Calculations on the etch step *MoO2F + *F → MoO2F2(g) (the Mo is an adatom, and takes F from the terrace) on Mo(110) with 8.0×10¹⁴ F/cm² on its terrace (A = 1.12 nm² per surface cell) with r2SCAN+rVV10 (remark: the saddle covers only part of the step; the saddle may be that of another motion) yield a Mo-F separation at the saddle point (bond formed in the reaction) of 3.81 Å, a Mo–F separation at the saddle point (shortest of 3 bonds broken in the reaction) of 1.94 Å, a length of the longest of 3 scissile Mo-F bonds in the transition-state geometry of 4.00 Å and a lower bound on the imaginary-mode wavenumber of the transition state of 114 cm^-1.